First-principles data

1. CrPdFeNi3 in R3m: PET-OMat-S (machine-learned potential) (remark: not the ground state) incompressibility 153 GPa
2. ZrAuCu4 in F-43m, No. 216, +1.6% isotropic strain within the (111) plane: DFT-HSE06 mean density of states in a window of roughly ±0.2 eV centred on EF 0.416 states/eV per atom, energy difference ΔE with respect to the unstrained lattice 5.946 meV per atom, average in-plane stress (σxx + σyy)/2 (tensile > 0) 4.070 GPa
3. K3RbBeAs2 in R3m, on the lattice of K3RbBeP2: DFT-HSE06 calculated energy gap 1.7 eV
4. ordered InP0.4As0.6 in I-4m2, No. 119: r2SCAN+D4 ΔHf -0.4 eV per atom
5. Ti2PdSb3 in P-4m2, No. 115: DFT (LDA) volume per atom 19 Å³/atom
6. Ba2BiNbO6 in C2/m, No. 12: MACE-MPA-0 (machine-learned potential) min. optical phonon freq. at Γ (imag. as negative) 37.95 cm^-1
7. ruthenium(IV) sulfide in P4_2/mnm, No. 136: HSE12s min. optical phonon freq. at Γ (imag. as negative) -38.49 cm^-1
8. AuNiIn in F-43m, No. 216, in the unit cell of AuAgIn: DFT (LDA) mean density of states in a window of roughly ±0.2 eV centred on EF 0.762 states/eV per atom, avg. Fermi velocity vF 5.600 10⁵ m/s, largest on-site spin moment 0.000 μB
9. LaNiIn2Si in Imm2, No. 44, in the unit cell of LaPdIn2Si: DFT-HSE06 calculated energy gap 0.0 eV
10. ordered Cd0.75Hg0.25S0.5Se0.5 in R3m, No. 160, [0001]–[11-20] shear strain: +3.38%: Stillinger-Weber (force field) min. optical phonon freq. at Γ (imag. as negative) 43.55 cm^-1
11. Ga3PAs2 in I-4m2, No. 119: PET-OMat-S+D3(BJ) (machine-learned potential) volume per atom 22 Å³/atom
12. La3In2Ge in P-3m1, No. 164: DFT (LDA) mean density of states in a window of roughly ±0.2 eV centred on EF 0.507 states/eV per atom
13. Ba2CaSrTaNbO9 in P3m1: MACE-MPA-0 (machine-learned potential) (remark: doubtful: the cell and its end members may not have kept one structure) alloy formation enthalpy from the P3m1 parent compounds Ba3SrTaNbO9 and Ca3SrTaNbO9 16.51 meV per atom
14. LiTaSe3 in R3c: DFT-r2SCAN (remark: doubtful) mean long-wavelength refractive index 3.766
15. PdCuNiSn2 in P3m1, No. 156: DFT-HSE06 volume per atom 17 Å³/atom
16. SiSSe in Ima2, No. 46, under an applied pressure of 2 GPa: DD-r2SCANH calculated energy gap 3.7 eV